{"compound": "Ta₂Si/GaN (101̄0) stack", "method": "r2SCAN", "interface energy [J/m²]": 1.78}
{"compound": "Sn (100)/1L MoSSe (S side down)", "method": "r²SCAN+rVV10 with HSE06 band edges", "remark": "this method failed a lab check: a barrier's change between two contacts, against spectra", "electron barrier [eV]": 0.367, "hole barrier [eV]": 1.58}
{"compound": "crystalline Mo₃AlN₄/a-Al₂O₃", "method": "r2SCAN", "remark": "a learned potential made the glass; this method failed its lab check", "effective work function [eV]": 3.343}
{"compound": "tetragonal TiAlN₂ (001) [rock salt (100)]/orthorhombic SrCaSi (001) stack", "method": "r²SCAN+rVV10", "remark": "this method failed a lab check: work of separation", "work of separation [J/m²]": 0.89}